compound  symmetry  method  elastic shear modulus [GPa]  modulus of elasticity in tension [GPa]
monoclinic CaMoB3  P2_1/m, #11  r²SCAN  137  327